GdCo12B6 in #166 | PBE+U | highest spin moment of any atom 6.930 μB; vs experiment: ordered moment = 6.9 μB (for Gd, 4 K, neutron diffraction)
ordered Hf0.5Zr0.5C in #123 | DFT (PBEsol) | lowest Γ-point phonon frequency excluding acoustic modes (imaginary reported as negative) 185.6 cm⁻¹
RuCoPdNi in #47 | PBE+D2 (remark: doubtful: it includes the strain energy of another functional's geometry) | formation energy 0.23 eV atom⁻¹
ordered Sn0.5Ge0.1Si0.4 in #44, under biaxial strain of -3% in the (001) plane | HSE06@PBE | theoretical energy gap 0.59 eV
rhombohedral barium metatitanate in #160 | r2SCAN meta-GGA (remark: doubtful: it includes the strain energy of another functional's geometry) | total energy with respect to the Pm-3m structure -7.83 meV atom⁻¹
ordered FeW0.5Mo0.5O4 in #3, under biaxial strain of +1.6% in the (010) plane | DFT (PBE) | atomic volume 11.3 Å3/atom
Mg2MnPt5B2 in P4/mbm | DFT (PBE) | atomic volume 13.9 Å3/atom
ordered In0.5Ga0.25Al0.25As in #6, under biaxial strain of +1.5% in the (100) plane | DFT (PBEsol) | theoretical energy gap 0.00 eV
manganese thiophosphate, 2D sheet | optB86b-vdW (remark: not the ground state) | theoretical energy gap 0.00 eV
In5GaSb3As3 in #8 | PET-MAD-S 1.6 (machine-learned potential) (remark: without LO-TO splitting) | highest optical phonon frequency at Γ 225 cm⁻¹
CsAuAgCl3 in Ama2 | PBE0@PBE | theoretical smallest direct gap 4.227 eV
niobium(IV) oxide in #141 | DFT (PBEsol) | cell parameter a 4.002 angstrom | c lattice constant 8.708 angstrom | density ρ 5.948 g/cm3 | average nearest-neighbor distance ⟨dNN⟩ 2.001 angstrom; vs experiment: NbO2 (I41/a): density = 5.9 g/cm³ (X-ray)